Task: estimate the DFT-PBE result for Cd2Cs10O7 (space group P-1, no. 2).
Answer: net magnetic moment μ 0.00 μB per atom

Task: estimate the DFT-r2SCAN result for TiAs2 (space group Pnnm, no. 58).
Answer: net magnetic moment μ 0.00 μB per atom

Task: estimate the r2SCAN+rVV10 result for NbTaO2N2 (space group P-1, no. 2).
Answer: net magnetic moment μ 0.00 μB per atom

Q: What does DFT-r2SCAN give for Rh3In7 (space group Im-3m)?
A: The net magnetic moment μ is 0.00 μB per atom.

Q: What does DFT-r2SCAN give for Er2ScNi2 (space group I4/mmm) (remark: 4f moments left out)?
A: The net magnetic moment μ is 0.00 μB per atom.

Q: What does DFT-r2SCAN give for IrRhHoSi2 (space group P4/nmm, no. 129) (remark: 4f moments left out)?
A: The net magnetic moment μ is 0.00 μB per atom.

Task: estimate the r2SCAN+rVV10 result for NbO2I (space group Pnma, no. 62).
Answer: net magnetic moment μ 0.00 μB per atom

Task: estimate the DFT-PBE result for PdAsTe (space group P2_13, no. 198).
Answer: net magnetic moment μ 0.00 μB per atom